DFT results

Task: estimate the r2SCAN meta-GGA result for the Ag7Bi8Cl48Cs16Ga (311) surface (Fm-3m) (remark: perhaps lowered by a distortion).
Answer: E_surf 0.23 J m-2

Q: What does r2SCAN meta-GGA give for the BCr2O6V (001) surface (Pna21)?
A: The E_surf is 1.62 J m-2.